Within r2SCAN, an O atom (neighbours Ga at 1.86 Å (which has 4 O), Ga at 1.92 Å (5 O), In at 2.13 Å (5 O)) in amorphous indium gallium zinc oxide with an atomic ratio of In:Ga:Zn = 1:3:2 (defect-free, quenched sample 7) (remark: not checked against measurements; a learned potential made the glass) is found to have a ΔEB(O 1s, initial state) with respect to the pristine-film O average of 0.10 eV.
An O atom (bonded to 4 Zn; 2.75 Å from the defect) at interstitial H (charge -1; as H on metal; nearest metals Zn at 1.7 Å, Zn at 2.0 Å, Zn at 2.2 Å, Zn at 3.0 Å and Ga at 3.2 Å) in amorphous Ga-Zn-O with Ga:Zn = 1:5 was studied in r2SCAN (remark: not checked against measurements; a learned potential made the glass; usually not the lowest form at this charge; without the cell's charged background, about 0.2 eV higher per unit of positive charge; with the core hole its sign may differ), where its ΔEB(O 1s, initial state) with respect to the pristine-film O average equals -0.09 eV and its initial-state O 1s core-level binding energy shift relative to the same atom in the defect-free structure equals -0.15 eV.
An O atom (bonded to 1 In and 2 Zn; 2.81 Å from the defect) at an O vacancy holding two H (charge +2; as one H on metal and a hydroxyl; the missing O was bonded to 3 In; nearest metals In at 2.0 Å, In at 2.3 Å, In at 2.6 Å, In at 2.9 Å and In at 3.3 Å) in amorphous In-Ga-Zn oxide (In:Ga:Zn = 5:1:6) was studied in r2SCAN (remark: not checked against measurements; a learned potential made the glass; without the cell's charged background, about 0.2 eV higher per unit of positive charge; with the core hole its sign may differ), where its ΔEB(O 1s, initial state) with respect to the pristine-film O average equals -0.32 eV and its initial-state O 1s core-level binding energy shift relative to the same atom in the defect-free structure equals 0.07 eV.
Within r2SCAN, interstitial H (charge +1) in amorphous In-Zn oxide (In:Zn = 1:5) (remark: not checked against measurements; a learned potential made the glass; without the cell's charged background, about 0.2 eV higher per unit of positive charge; with the core hole its sign may differ; most sites include a lasting rearrangement of the glass) is found to have an average over 8 defect sites of the mean initial-state O 1s core-level binding-energy shift of non-hydroxyl O atoms within 4 Å of the defect, relative to the same atoms without the defect of 0.04 eV, a minimum over 8 defect sites of the mean initial-state O 1s core-level binding-energy shift of non-hydroxyl O atoms within 4 Å of the defect, relative to the same atoms without the defect of -0.14 eV and an initial-state O 1s BE shift (avg. over non-OH O within 4 Å of the defect vs. same atoms without it, max. of 8 sites) of 0.15 eV.